PET-OMat-S (machine-learned potential) gives In3BSbAs3 (Amm2) a bulk modulus of 54 GPa.